Calculated properties

## elemental silicon in Fd$\bar{3}$m, cubic, oxygen replacing silicon at the Shockley partial of 90° character, Burgers vector 1/6⟨112⟩, line along ⟨110⟩, glide plane (111), core structure: glide set, with the double-period reconstruction, one defect per 15.4 Å of line
r²SCAN results
remark: not checked against measurements
bulk defect level (0/-1) above E$_v$: 0.55 eV

## carborundum in F$\bar{4}$3m, cubic, Ta dopant on the Si sublattice at the C-core Lomer dislocation (pure edge), Burgers vector 1/2⟨110⟩, line along ⟨110⟩, glide plane (001), core structure: 5/7 ring, one defect per 12.3 Å of line
r²SCAN results
remark: not checked against measurements; the crystal between the cell's cores is strongly sheared
+1/0 charge-state transition energy at the dislocation core, referenced to the bulk valence band edge: 1.54 eV

## GaN in P63mc, interstitial O at the threading edge (a-type) dislocation, Burgers vector 1/3⟨11-20⟩, line along [0001], glide plane (1-100), core structure: 5/7 ring, one defect per 10.4 Å of line
r²SCAN results
remark: not checked against measurements
0/-1 charge-state transition energy at the dislocation core, referenced to the bulk valence band edge: 1.95 eV
bulk defect level (+2/+1) above E$_v$: 0.99 eV
bulk defect level (+1/0) above E$_v$: 1.01 eV
bulk defect level (0/-2) above E$_v$: 2.14 eV